Zr4TaS10 in C2/m, No. 12 was studied in r2SCAN+D3(BJ), where its near-Fermi-level density of states (DOS, window half-width ≈ 0.4 eV) equals 0.270 states/eV per atom.